With r²SCAN with spin–orbit coupling, we obtain for CsNaZnBr4 in P2_1/m, #11 a hole-band spin splitting of 0.00 meV, a valence-band spin-splitting coefficient α of 0.00 eV Å, a conduction-band spin splitting of 0.00 meV and a spin-splitting parameter α of the conduction band of 0.00 eV Å.